Simulation summary

formula  case  functional  remark  result
amorphous oxide of In and Ga in the atomic ratio 1:5  In atom (bonded to 6 O at 2.06 to 2.54 Å), quenched sample no. 1, free of defects  HSE06 on r2SCAN geometries  such values missed their lab check, which had only other elements; a learned potential made the glass  ¹¹⁵In quadrupolar coupling constant C_Q -268 MHz
amorphous oxide of In and Zn in the atomic ratio 5:1  In atom (bonded to 5 O; 2.78 Å from the defect) at interstitial H (charge -1; as a hydroxyl; nearest metals In at 2.6 Å, In at 2.7 Å, In at 2.8 Å, In at 2.9 Å and In at 2.9 Å)  DFT (r2SCAN)  such values missed their lab check, which had only other elements; a learned potential made the glass; it may ionize in a larger cell; metals trap two of the electrons, and in HSE06 such forms are almost never as stable as charge +1; includes a lasting rearrangement of the glass  ¹¹⁵In quadrupolar coupling constant C_Q -175 MHz; η (EFG) 0.08